Calculated properties

RPBE//rev-vdW-DF2 gives Ru(acac)2(CO)2* → Ru(acac)(CO)2* + acac* (acac = acetylacetonate) on Ru(0001) with a preadsorbed O layer of 7.5 per nm² (1.59 nm² cell, acac: acetylacetonate) (remark: only an estimate, as no saddle converged; the clean surface's value is doubtful) a change in transition-state energy from the clean surface, with both energies relative to the gas of 1.16 eV.

RPBE//rev-vdW-DF2 predicts that the reaction Rh(cod)(Cp)* + O* → Rh(cyclo[CH2CH2CHCHCH2CHCHCH])(Cp)* + OH* on Rh(211) precovered with 7.9 O per nm² (1.78 nm² cell, cod: 1,5-cyclooctadiene) (remark: the barrier may be too high, as the path starts above the reactants' lowest state; the layer rearranges into a higher form than its reference, and a lower one may exist; the clean surface's cell may differ in width; it binds differently on the clean surface; the top lies below the separated reactants or products) has a change in transition-state energy from the clean surface, with both energies relative to the gas of 0.94 eV.